Calculated properties

GGA-PBE gives the (110) surface of Heusler TiCo2Mn (Fm-3m) (6.2 Å film) (remark: doubtful) a work function of 4.49 eV. GGA-PBE predicts that the (11-20) facet of Pt₃NiAl₆ (P3m1) (6.2 Å film) has a work function of 4.60 eV. GGA-PBEsol predicts that the (100) surface of TaNbN (P4/nmm) (6.2 Å film) has a work function of 3.70 eV. GGA-PBEsol gives a (110)-oriented film of Na₃Bi (about 13 Å thick) a work function of 3.47 eV. GGA-PBE predicts that a neutral Bi monovacancy (next to 4 Se and 2 Te) in a sheet of BiSbSeTe₂ (20-atom cell) (remark: doubtful) has a work function of 5.26 eV. GGA-PBEsol gives the (10-10) facet of GaAl (R-3m) (6.7 Å film) a work function of 4.17 eV. GGA-PBE predicts that the (10-10) facet of CoZn (P6₃/mmc) (9.0 Å film) has a work function of 4.46 eV. LDA gives a nanosheet of SnSiS₂Te₂ (Pm) (3 layers) (remark: doubtful) a work function of 5.42 eV. GGA-PBEsol gives the (110) surface of B2 IrAl (Pm-3m) (8.5 Å film) a work function of 5.15 eV. r²SCAN gives the (0001) surface of D019 MgCd3 (P63/mmc) (10.1 Å film) a work function of 3.98 eV. optB88-vdW gives the (010) surface of TiNb2CN2 (Imm2) (6.5 Å film) a work function of 3.38 eV. GGA-PBE gives the (11-20) facet of beta-MoB₂ (R-3m) (9.1 Å film) a work function of 4.85 eV.